DFT results

[optB88-vdW//rev-vdW-DF2] SiH2CH3 adsorbed on Si-terminated IrSi(011) (axes b < a < c) precovered with 4.4 PF3 per nm², periodic surface cell of 1.57 square nanometres (remark: the same calculation in rev-vdW-DF2 missed its lab check on clean surfaces): ΔE_form with CH4, SiH4 and H2 gases as the energy reference = -0.26 eV, ΔE_ads relative to the clean surface (positive = weaker adsorption) = 0.93 eV
[optB88-vdW//rev-vdW-DF2] HCOO on the Ir(211) surface at a hexafluoroacetylacetonate precoverage of 1.6 nm⁻², 1.82 nm² cell, hfac: hexafluoroacetylacetonate (remark: the same calculation in rev-vdW-DF2 missed its lab check on clean surfaces): ΔE_form with H2O, CH4 and H2 gases as the energy reference = 0.32 eV
[r2SCAN+rVV10//rev-vdW-DF2] CCHCHCC on Al/Co-terminated CoAl(110) with 13.2 preadsorbed Al atoms/nm², periodic surface cell of 0.91 square nanometres (remark: the same calculation in rev-vdW-DF2 missed its lab check on clean surfaces; the slab's lower magnetic state isn't used): formation energy (reference species: CH4(g), H2(g)) = 7.48 eV
[r2SCAN+rVV10//rev-vdW-DF2] SiH3SiH2SiH2 adsorbed on Ni-terminated δ-Ni2Si(100) (axes b < a < c) precovered with 2.9 PF3 per nm², 1.05 nm² cell (remark: the same calculation in rev-vdW-DF2 missed its lab check on clean surfaces; the layer rearranges into a higher form than its reference, and a lower one may exist; an adsorbate has partly split): formation energy (reference species: SiH4(g), H2(g)) = -3.19 eV, ΔE_ads relative to the clean surface (positive = weaker adsorption) = 0.97 eV
[r2SCAN] single silicon vacancy near the boundary between SiO2 and (001) Si0.75Ge0.25 epitaxially strained to Si, depth 7.8 Å in Si0.75Ge0.25 from interface 1, site bonded to 1 Ge and 3 Si, EF at VBM of Si0.75Ge0.25, relative to Si (remark: one site in one model; not checked against measurements): formation energy (q = +2) = 4.29 eV, formation energy (q = +1) = 3.77 eV, formation energy (q = 0) = 3.49 eV, formation energy (q = -1) = 3.74 eV, formation energy (q = -2) = 4.28 eV
[RPBE//rev-vdW-DF2] C2H5 on the Rh(111) surface at a hexafluoroacetylacetonate precoverage of 1.3 nm⁻², 1.57 nm² cell, hfac: hexafluoroacetylacetonate (remark: the same calculation in rev-vdW-DF2 missed its lab check on clean surfaces): formation energy (reference species: CH4(g), H2(g)) = 1.70 eV
[HISS] N on O's site near the interface of amorphous Al2O3 on amorphous In3GaZn2O8, 2.4 Å into the amorphous In3GaZn2O8 from interface 1, at a site bonded to 2 Ga + 1 Zn, Fermi level at the VBM of amorphous In3GaZn2O8, against N2 molecules and O2 molecules (remark: one site in one model; includes a wider rearrangement of the stack; not converged with the cell's size; its depth differs with its charge; not checked against measurements): formation energy (q = +5) = -6.78 eV
[HSE06] a C vacancy near the interface of SiO2 on 4H-SiC(11-20), 2.3 Å into the 4H-SiC from interface 1, at a site bonded to 4 Si, Fermi level at the VBM of 4H-SiC, against graphite (remark: one site in one model; involves a charge that breaks a bond of the interface's own; not checked against measurements): formation energy (q = -1) = 5.42 eV, formation energy (q = -2) = 8.52 eV
[optB88-vdW//rev-vdW-DF2] AlH2 adsorbed on Al/Cu-terminated θ-CuAl2(101) (remark: the same calculation in rev-vdW-DF2 missed its lab check): reaction energy for formation from Al(s) and H2(g) = -0.15 eV
[r2SCAN] interstitial O in amorphous Ga-Zn oxide (Ga:Zn = 5:1), at a site where it rests at charge 0 as a peroxide ion, with O bonded to Ga at 1.98 Å, Zn at 2.02 Å, and O bonded to Ga at 1.89 Å, Zn at 2.06 Å, Fermi level at the conduction band minimum, against ½O2 (remark: a learned potential made the glass; not checked against measurements, and a related check on crystals missed; one site in one model): defect formation energy, q = -2 = -1.95 eV
[DD-PBE0] amorphous Ga2O3 containing an Cl_i defect, at a site where it rests at charge -1 as a chloride ion, with Cl bonded to Ga at 2.33 Å, Fermi level at the conduction band minimum, against ½Cl2 (remark: a learned potential made the glass; not checked against measurements; one site in one model; includes a lasting rearrangement of the glass): defect formation energy, q = -1 = -2.43 eV
[HSE06] Ga on Al's site near the interface of amorphous Al2O3 on amorphous InGaZn4O7, 1.0 Å into the amorphous Al2O3 from interface 2, at a site bonded to 5 O, Fermi level at the VBM of amorphous InGaZn4O7, against α-Ga and fcc Al (remark: one site in one model; a hybrid's energy for a metal is a doubtful reference; not checked against measurements): formation energy (q = 0) = 2.93 eV